First-principles data

Task: estimate the r2SCAN+rVV10 result for Sr2ZnS3 (Pnma).
Answer: bulk modulus B0 55 GPa

Q: What does DFT-r2SCAN give for AlHfMo (Cmcm)?
A: The bulk modulus B0 is 160 GPa.

Q: What does DFT-r2SCAN give for Y2Zn17 (R-3m)?
A: The bulk modulus B0 is 95 GPa.

Task: estimate the DFT-r2SCAN result for rock-salt BaO (Fm-3m).
Answer: bulk modulus B0 76 GPa
As measured, it has a bulk modulus of 70.7 GPa (298 K, adiabatic).

Task: estimate the DFT-r2SCAN result for CaMgSb2 (Pnma).
Answer: bulk modulus B0 38 GPa

Q: What does DFT-r2SCAN give for ZrGa4C4 (P-3m1)?
A: The bulk modulus B0 is 163 GPa.

Task: estimate the DFT-r2SCAN result for Cr2Si2Th (I4/mmm).
Answer: bulk modulus B0 116 GPa

Task: estimate the r2SCAN+U+rVV10 result for ClCuO3Sr2 (P4/nmm).
Answer: bulk modulus B0 82 GPa

Task: estimate the DFT-r2SCAN result for As3Ge2Mg2P (C2).
Answer: bulk modulus B0 62 GPa

Task: estimate the DFT-r2SCAN result for K2MnSe2 (Ibam).
Answer: bulk modulus B0 24 GPa

Q: What does DFT-PBEsol give for Cu3La2Pt (Imm2)?
A: The bulk modulus B0 is 87 GPa.

Q: What does DFT-r2SCAN give for Sb2TeY3 (I4/mmm)?
A: The bulk modulus B0 is 65 GPa.

Task: estimate the DFT-r2SCAN result for Hf2SbSc (I-4).
Answer: bulk modulus B0 99 GPa

Task: estimate the r2SCAN+rVV10 result for As2Se2Te (R3m).
Answer: bulk modulus B0 39 GPa

Q: What does r2SCAN+rVV10 give for Zr4Al2S (C2/m)?
A: The bulk modulus B0 is 121 GPa.

Q: What does DFT-r2SCAN give for AuLa4Rh3 (Pmm2)?
A: The bulk modulus B0 is 79 GPa.

Task: estimate the DFT-PBEsol result for O3SrZn2 (Cmc21).
Answer: bulk modulus B0 111 GPa

Q: What does DFT-r2SCAN give for LaMg2Y2 (Cmcm)?
A: The bulk modulus B0 is 37 GPa.

Task: estimate the DFT-r2SCAN result for CaGeN (C2/m).
Answer: bulk modulus B0 72 GPa

Task: estimate the DFT-r2SCAN result for Ag3ZnIn (P213).
Answer: bulk modulus B0 89 GPa

Task: estimate the DFT-r2SCAN result for CaCdSeS (P3m1).
Answer: bulk modulus B0 40 GPa

Task: estimate the r2SCAN+rVV10 result for chalcopyrite silver indium selenide (I-42d).
Answer: bulk modulus B0 54 GPa
Experiment gives it a bulk modulus of 42 GPa (chalcopyrite).

Q: What does DFT-r2SCAN give for YMn2Pd9 (P4/mmm)?
A: The bulk modulus B0 is 152 GPa.

Q: What does DFT-r2SCAN give for AsNi6Si (Cmcm)?
A: The bulk modulus B0 is 210 GPa.

Task: estimate the r2SCAN+rVV10 result for K2S2O6 (P321).
Answer: bulk modulus B0 20 GPa

Q: What does DFT-r2SCAN give for Ba2CrNbO6 (R-3m)?
A: The bulk modulus B0 is 131 GPa.

Q: What does DFT-r2SCAN give for AlPSi (R3m)?
A: The bulk modulus B0 is 91 GPa.

Q: What does DFT-r2SCAN give for C4Hf2Ti3 (C2/m)?
A: The bulk modulus B0 is 203 GPa.

Task: estimate the DFT-r2SCAN result for CaTcO3 (Pnma).
Answer: bulk modulus B0 190 GPa

Task: estimate the r2SCAN+rVV10 result for B4BaS7 (Pmn21).
Answer: bulk modulus B0 73 GPa

Task: estimate the DFT-r2SCAN result for SSc3Se3 (Cm).
Answer: bulk modulus B0 63 GPa

Q: What does r2SCAN+rVV10 give for Hg2MgTe3 (Imm2)?
A: The bulk modulus B0 is 41 GPa.